First-principles data

Calculations on trigold nitride (Au₃N) (Pm3̄m) with HISS yield a bulk modulus B of 115 GPa. With SevenNet-l3i5 (machine-learned potential), we obtain for Ni₂CoIrSi₂ (P4mm) (remark: without LO-TO splitting) a highest-frequency Γ mode without LO–TO splitting of 491 cm⁻¹.